ordered Si<sub>0.5</sub>Sn<sub>0.25</sub>Ge<sub>0.25</sub> (P-4m2) by GGA-PBE → calculated energy of the lowest unoccupied state relative to the highest occupied state 0.099 eV
Ba<sub>2</sub>SnTiO<sub>6</sub> (Fm-3m), substitutional Bi on the Ti site, 1-in-4 replacement by GGA-PBE → calculated energy of the lowest unoccupied state relative to the highest occupied state 0.000 eV
HfSSe (P3m1) by GGA-PBEsol → calculated energy of the lowest unoccupied state relative to the highest occupied state 0.105 eV
Na<sub>3</sub>BiO<sub>4</sub> (P2/c), substitutional Hg on the Na site (site 3 of 3), 1-in-12 replacement by GGA-PBEsol → calculated energy of the lowest unoccupied state relative to the highest occupied state 0.000 eV
Bi<sub>2</sub>VAsO<sub>8</sub> (C2), neutral H interstitial, 24 atoms/cell by HSE → calculated energy of the lowest unoccupied state relative to the highest occupied state 2.604 eV, cell spin magnetic moment 1 μ_B, maximum spin magnetic moment on a single atom 0.973 μ_B
ordered Si<sub>0.625</sub>Ge<sub>0.375</sub> (P-43m), substitutional In on the Si site (next to 4 Si), 20% In substitution by r²SCAN → calculated energy of the lowest unoccupied state relative to the highest occupied state 0.000 eV
In<sub>3</sub>As<sub>2</sub>Sb (I-4m2) by revPBE → calculated energy of the lowest unoccupied state relative to the highest occupied state 0.000 eV
BaPbSn<sub>2</sub>O<sub>6</sub> (Amm2), substitutional F on the O site (6-fold site), 16.7% F substitution by PBE+D3 → calculated energy of the lowest unoccupied state relative to the highest occupied state 0.000 eV
antifluorite Mg2Ge (Fm-3m), neutral Mg vacancy, 24-atom cell by revTPSS → calculated energy of the lowest unoccupied state relative to the highest occupied state 0.000 eV
OsRuAl<sub>4</sub> (C2/m), neutral vacancy on the Al sublattice (next to 9 Al, 3 Os and 2 Ru), 36 atoms/cell by GGA-PBEsol → calculated energy of the lowest unoccupied state relative to the highest occupied state 0.000 eV
WMoO6 (P4cc), Ta substituting for W, 1 in 4 by GGA-PBE → calculated energy of the lowest unoccupied state relative to the highest occupied state 0.000 eV
InGa2As3 (P3m1), neutral As-on-Ga antisite (site 2 of 2), 24-atom cell by PBE+D3 → calculated energy of the lowest unoccupied state relative to the highest occupied state 0.000 eV